compound  symmetry  theory  result
InCuHfS3  P21/m  DFT-r2SCAN  mean S–neighbor distance (3 nearest neighbors) 2.472 Å
MnAsSe2S2  P-1  r2SCAN+rVV10  mean S–neighbor distance (3 nearest neighbors) 2.401 Å
ordered Na0.5Li0.5VSe1.5S0.5  #12  DFT-HSE06  mean S–neighbor distance (3 nearest neighbors) 2.383 Å; mean Se–neighbor distance (3 nearest neighbors) 2.482 Å
Ni2SSe3  C2/m  r2SCAN+D3(BJ)  mean S–neighbor distance (3 nearest neighbors) 2.252 Å
InGa2S2Se  Cm  r2SCAN+D3(BJ)  mean S–neighbor distance (3 nearest neighbors) 2.411 Å
Pt4Se5STe2  P1  r2SCAN+D3(BJ)  mean S–neighbor distance (3 nearest neighbors) 2.439 Å
Cd3PbSe2S2  #8  DFT-r2SCAN  mean S–neighbor distance (3 nearest neighbors) 2.579 Å; mean Se–neighbor distance (3 nearest neighbors) 2.678 Å
FeSbS  #14  DFT-HSE06  mean S–neighbor distance (3 nearest neighbors) 2.218 Å
Bi2In2Te3S3  Pm  rVV10  mean S–neighbor distance (3 nearest neighbors) 2.783 Å; mean Te–neighbor distance (3 nearest neighbors) 3.027 Å
ordered HfPt2Se4Te0.5S1.5  #1  rev-vdW-DF2  mean S–neighbor distance (3 nearest neighbors) 2.458 Å
Ga2Se2S3  #8  DFT-HSE06  mean S–neighbor distance (3 nearest neighbors) 2.391 Å
CrSb3Se4S4  #12  r2SCAN+rVV10  mean S–neighbor distance (3 nearest neighbors) 2.540 Å; mean Se–neighbor distance (3 nearest neighbors) 2.692 Å
Mo3S2Se4  #8  r2SCAN+D3(BJ)  mean S–neighbor distance (3 nearest neighbors) 2.406 Å
Pt3TeSe3S2  #8  r2SCAN+D3(BJ)  mean S–neighbor distance (3 nearest neighbors) 2.416 Å; mean Se–neighbor distance (3 nearest neighbors) 2.516 Å
ordered ThTlAuSe2.5S0.5  #38  DFT-PBEsol  mean S–neighbor distance (3 nearest neighbors) 2.640 Å
Sn3Ge3S4Te2  #8  DFT-PBEsol  mean S–neighbor distance (3 nearest neighbors) 2.626 Å